Formula; Symmetry; Case; Method; Result
SrCaYBiO6; P-1; (100) surface, ending in O over O, O and Ca2YBi, from the bulk band edges; HSE06; electron affinity (EA) 3.17 eV
LaBi; Fm-3m; (100) surface, ending in LaBi over LaBi; r2SCAN+rVV10; surface formation energy 0.64 J/m2